First-principles data

Ra2HoTaO6 (radium holmium tantalum oxide) (#225) by r2SCAN => ε_∞ (r2SCAN) 4.32
Ge1 K1 La1 Se4 (#4) by r2SCAN => ε_∞ (r2SCAN) 5.35